DFT results

Crystal & Symmetry & System & Theory & Result \\
\hline
Fe5Co4Ni & P4/m & (110) surface, 8.8 Å film & r2SCAN & density of states within about 0.2 eV of the Fermi level 0.595 states/eV per atom; spin polarisation near the Fermi level -50.69 %; largest spin moment on one atom 3.294 μB \\
AuPt$_2$Hf & - & (110)-oriented film, roughly 12 Å in thickness, outermost Au sites occupied by Pd & mBEEF & density of states within about 0.2 eV of the Fermi level 0.321 states/eV per atom \\
Co$_2$Ge & - & (100)-oriented film, roughly 7 Å in thickness, outermost Co sites occupied by Ir & r2SCAN & density of states within about 0.2 eV of the Fermi level 0.613 states/eV per atom; spin polarisation near the Fermi level -43.40 %; largest spin moment on one atom 2.046 μB \\
Cr$_2$La$_3$N$_6$ (101) & I4/mmm & film 11.2 angstroms in thickness & vdW-DF & density of states within about 0.2 eV of the Fermi level 0.413 states/eV per atom; spin polarisation near the Fermi level 33.79 % \\
GaAgCa$_2$N (010) & P2$_1$/m & film 5.4 angstroms in thickness & r²SCAN+SOC & density of states within about 0.2 eV of the Fermi level 0.361 states/eV per atom \\
NiPtFeMo (100) & I-4m2 & film 7.2 angstroms in thickness & AM05 & density of states within about 0.2 eV of the Fermi level 1.087 states/eV per atom; spin polarisation near the Fermi level -15.20 %; largest spin moment on one atom 2.821 μB \\
Ti2VSi2Ge & Cmmm & - & LDA & density of states within about 0.2 eV of the Fermi level 0.642 states/eV per atom \\
alpha-FeSi$_2$ (001) & - & film 10.2 angstroms in thickness & HSE06 & density of states within about 0.2 eV of the Fermi level 0.384 states/eV per atom \\
Cu$_2$RhBa (11-20) & R3m & film 4.3 angstroms in thickness & r²SCAN+SOC & density of states within about 0.2 eV of the Fermi level 0.568 states/eV per atom \\
Mg$_2$Si (010) & Pnma & film 10.4 angstroms in thickness & PBEsol & density of states within about 0.2 eV of the Fermi level 0.285 states/eV per atom \\
TiHf$_2$C$_2$ & C2/m & - & BEEF-vdW & density of states within about 0.2 eV of the Fermi level 0.382 states/eV per atom \\
Fe10Si & - & (100) film, about 10 Å thick, with Co for the outermost Fe & HSE06 & density of states within about 0.2 eV of the Fermi level 0.235 states/eV per atom; spin polarisation near the Fermi level -15.93 %; largest spin moment on one atom 3.233 μB \\